Simulation summary

formula	symmetry	theory	distance from Eu to its farthest first-shell neighbor [angstrom]
orthorhombic EuZnSi (europium zinc silicide)	Immm	DFT (PBEsol)	3.171